DFT results

At the HSE06 hybrid DFT level, the neutral point defect Sb<sub>Te</sub> (site 8 of 9) in a sheet of Bi<sub>2</sub>Sc<sub>2</sub>Sb<sub>2</sub>Te<sub>9</sub> (calculated in a cell of 30 atoms) shows a calculated widest gap near the Fermi level of 1.254 eV and a calculated gap between filled and empty levels of 0.000 eV.